Computed values

Within HSE, Hf2ZrAl3 (space group Cmmm) is found to have an elastic Debye temperature of 367.8 K. Al3W2Mo (space group P2/m) was studied in GGA-PBEsol, where its elastic Debye temperature equals 346.6 K. Within GGA-PBEsol, NaAlSe2 (space group P-3m1) is found to have an elastic Debye temperature of 327.5 K. Within GGA-PBEsol, Cu2SiS3 (space group Imm2) is found to have an elastic Debye temperature of 391.9 K. HfVCN (space group Pmn21) was studied in GGA-PBEsol, where its elastic Debye temperature equals 492.9 K. HfZrC (space group P3m1) was studied in GGA-PBEsol, where its elastic Debye temperature equals 332.7 K. Within GGA-PBEsol, TiV2Au (space group F-43m) is found to have an elastic Debye temperature of 287.3 K. Within GGA-PBEsol, Ga2Al2N3P (space group P3m1) is found to have an elastic Debye temperature of 598.9 K.